DFT results

Compound  Symmetry  Case  Functional  Remark  Result
Ga3 Ru2 Y1  P6/mmm  -  DFT-HSE06  -  density of states within about 0.2 eV of the Fermi energy 0.801 states/eV per atom
Al1 Bi3 Ga4 P2  R3m  -  DFT (LDA)  -  density of states within about 0.2 eV of the Fermi energy 0.090 states/eV per atom
NiCu5  P-6m2  -  DFT-r2SCAN  -  density of states within about 0.2 eV of the Fermi energy 0.447 states/eV per atom; Drude ħω_p (rms average over x, y and z) 7.010 eV; Drude ħω_p (ab-plane component) 7.452 eV; Drude ħω_p (c-axis component) 6.030 eV; ρ × λ (directional average) 7.283 10⁻¹⁶ Ω m²; ab-plane ρ × λ 6.204 10⁻¹⁶ Ω m²
Mg1 Pt2 Si2  C2/m  -  DFT-HSE06  -  density of states within about 0.2 eV of the Fermi energy 0.228 states/eV per atom
Al1 Cr1 Ni1 Ti1  F-43m  uniaxial strain ε = +1.2% along [001]  AM05+SOC  -  density of states within about 0.2 eV of the Fermi energy 1.830 states/eV per atom; max. atomic spin moment m_s 1.637 Bohr magnetons; maximum absolute local orbital moment 0.020 Bohr magnetons
Au2CdSnTe4  I-42m  -  DFT (LDA)  -  density of states within about 0.2 eV of the Fermi energy 0.139 states/eV per atom
Al3 As2 Ga1 N2  P3m1  -  rMS-RPBEl  -  density of states within about 0.2 eV of the Fermi energy 0.112 states/eV per atom
Ag4 Cu1 Zn1  C2/m  -  HISS  -  density of states within about 0.2 eV of the Fermi energy 0.223 states/eV per atom
barium antimonate  P4/mmm  -  DFT-r2SCAN  -  density of states within about 0.2 eV of the Fermi energy 0.190 states/eV per atom
Hg1 O6 Ru1 Sr2  C2/m  -  PBEsol+SOC  -  density of states within about 0.2 eV of the Fermi energy 0.462 states/eV per atom; max. atomic spin moment m_s 1.232 Bohr magnetons; maximum absolute local orbital moment 0.079 Bohr magnetons
Ge1 Rh4 Si1 Ti2  Cmmm  +0.75% (001) biaxial strain  HISS  -  density of states within about 0.2 eV of the Fermi energy 0.097 states/eV per atom; strain-induced change in total energy 2.635 meV/atom; average in-plane stress (tensile positive) 4.143 GPa
Hf1 Te6 Ti2  P-31m  -  rev-vdW-DF2  -  density of states within about 0.2 eV of the Fermi energy 0.481 states/eV per atom
Rb2AgAuTe2  P-6m2  on the lattice of K2AgAuTe2  N12  -  density of states within about 0.2 eV of the Fermi energy 0.030 states/eV per atom
copper germanide  I4/mmm  -  DFT-PBEsol  -  density of states within about 0.2 eV of the Fermi energy 0.267 states/eV per atom; average v_F 8.336 10⁵ m/s; Drude ħω_p (rms average over x, y and z) 7.014 eV; Drude ħω_p (ab-plane component) 7.463 eV; Drude ħω_p (c-axis component) 6.017 eV; ρ × λ (directional average) 9.511 10⁻¹⁶ Ω m²
Cu1 Ir2 Sc4  R-3m  -  DFT-r2SCAN  -  density of states within about 0.2 eV of the Fermi energy 0.613 states/eV per atom
Cu2 V1  P6/mmm  -  WC  -  density of states within about 0.2 eV of the Fermi energy 0.401 states/eV per atom; average v_F 3.677 10⁵ m/s
HfTiMo6  Cmmm  -  SOGGA  -  density of states within about 0.2 eV of the Fermi energy 0.773 states/eV per atom
C1 Ga1 Ta1 Ti1  P-3m1  -1.5% (0001) biaxial strain  DFT-HSE06  -  density of states within about 0.2 eV of the Fermi energy 0.216 states/eV per atom; strain-induced change in total energy 8.169 meV/atom; average in-plane stress (tensile positive) -6.617 GPa
W4Ru3  R3m  on the lattice of W4Mo3  r2SCAN+D3(BJ)-ATM+SOC  -  density of states within about 0.2 eV of the Fermi energy 0.848 states/eV per atom
Ti2Ag  I4/mmm  +2% uniaxial strain along [100], other dimensions held  DFT (LDA)  -  density of states within about 0.2 eV of the Fermi energy 0.782 states/eV per atom; average v_F 3.149 10⁵ m/s; strain-induced change in total energy 3.764 meV/atom; uniaxial normal stress (compression negative) 3.927 GPa
Ag2 Au1  Cmcm  -  optB88-vdW  -  density of states within about 0.2 eV of the Fermi energy 0.282 states/eV per atom
Ta2WTi  Fm-3m  on the lattice of Ta2WRu  DFT-PBEsol  -  density of states within about 0.2 eV of the Fermi energy 1.347 states/eV per atom; Drude ħω_p (rms average over x, y and z) 8.223 eV; ρ × λ (directional average) 4.134 10⁻¹⁶ Ω m²
Zr3MoCN3  Amm2  -  DFT-PBEsol  -  density of states within about 0.2 eV of the Fermi energy 0.349 states/eV per atom; G_H 166.8 GPa; polycrystalline Young's modulus (Hill) 415.3 GPa; Poisson's ratio (Voigt–Reuss–Hill average) 0.245; longitudinal wave velocity of the polycrystalline aggregate 8.033 km s⁻¹; transverse elastic wave velocity in the polycrystal 4.669 km s⁻¹
Co1 Mo1 Pt1 Ta1  Pmmm  -  WC  -  density of states within about 0.2 eV of the Fermi energy 0.630 states/eV per atom; average v_F 4.806 10⁵ m/s
Au1 Cr1 Zr2  Fm-3m  -  BLYP+SOC  -  density of states within about 0.2 eV of the Fermi energy 0.991 states/eV per atom
Cu2 Pd1  C2/m  -  DFT (LDA)  -  density of states within about 0.2 eV of the Fermi energy 0.326 states/eV per atom
Lu2ZrIn  P4/mmm  -  LDA (VWN)  -  density of states within about 0.2 eV of the Fermi energy 0.976 states/eV per atom; average v_F 3.229 10⁵ m/s
Li3 Zn1  Pm-3m  -  DFT-PBEsol  -  density of states within about 0.2 eV of the Fermi energy 0.402 states/eV per atom; average v_F 7.717 10⁵ m/s
Ta3Nb5Pt2  Amm2  +3.6% shear strain between [010] and [100]  DFT-PBEsol  -  density of states within about 0.2 eV of the Fermi energy 1.060 states/eV per atom; strain-induced change in total energy 4.915 meV/atom; shear stress 2.768 GPa
Nb2 S1  P4/nmm  -  GFN1-xTB (tight binding)  doubtful: it relaxed to a cell whose proportions differ from the given one's by over 8%  density of states within about 0.2 eV of the Fermi energy 1.344 states/eV per atom
Cu2 P1 Se4  I-42m  -  MS1  -  density of states within about 0.2 eV of the Fermi energy 0.859 states/eV per atom
Rh1 Y2  R-3m  fixed La2Rh cell  TM  -  density of states within about 0.2 eV of the Fermi energy 0.888 states/eV per atom; average v_F 3.228 10⁵ m/s